| crystal | space group | system | functional | remark | result |
|---|---|---|---|---|---|
| monoclinic hafnium dioxide | P2_1/c, No. 14 | Mg on the Hf site, μ_tot(q = +1) = 1 μB, μ_tot(q = 0) = 0 μB | DD-r²SCAN | the same atoms are lower as another defect; from an extrapolated curve; such values missed their lab check | Franck–Condon relaxation energy in charge state +1 after a vertical transition from charge state 0 1.24 eV; Huang–Rhys factor in charge state +1, starting from the geometry of charge state 0 33 |
| β-trisilicon tetranitride | - | interstitial C, μ_tot(q = 0) = 2 μB, μ_tot(q = -1) = 1 μB | HISS | such values missed their lab check | Franck–Condon relaxation energy in charge state 0 after a vertical transition from charge state -1 1.72 eV; Huang–Rhys factor in charge state 0, starting from the geometry of charge state -1 36; accepting-mode phonon energy ħΩ for charge state 0, along the 0/-1 configuration coordinate 44 meV; Franck–Condon relaxation energy in charge state -1 after a vertical transition from charge state 0 1.39 eV; Huang–Rhys factor in charge state -1, starting from the geometry of charge state 0 21; accepting-mode phonon energy ħΩ for charge state -1, along the 0/-1 configuration coordinate 60 meV |
| diamond cubic elemental silicon | - | Sn–vacancy pair, μ_tot(q = 0) = 2 μB, μ_tot(q = -1) = 1 μB | DD-r²SCAN | it has rearranged away from the named sites; the spin is unsure; such values missed their lab check | Franck–Condon relaxation energy in charge state 0 after a vertical transition from charge state -1 0.05 eV; Huang–Rhys factor in charge state 0, starting from the geometry of charge state -1 1.8; accepting-mode phonon energy ħΩ for charge state 0, along the 0/-1 configuration coordinate 25 meV; Franck–Condon relaxation energy in charge state -1 after a vertical transition from charge state 0 0.05 eV; Huang–Rhys factor in charge state -1, starting from the geometry of charge state 0 1.8; accepting-mode phonon energy ħΩ for charge state -1, along the 0/-1 configuration coordinate 26 meV |